formula; case; functional; remark; ¹⁷O NMR quadrupolar coupling parameter C_Q [MHz]; asymmetry η_Q of the quadrupole coupling tensor
InGaZnO4 with an amorphous structure; "O atom (bonded to 1 In, 2 Ga and 1 Zn; 3.08 Å from the defect) at an O vacancy (charge 0; the missing O was bonded to 1 In, 1 Ga and 2 Zn; nearest metals In at 1.7 Å, Ga at 1.7 Å, Zn at 2.4 Å, Zn at 2.8 Å and In at 3.6 Å)"; r²SCAN; "such values missed their lab check; a learned potential made the glass; the sign means little, as η is near 1"; -2.71; 0.98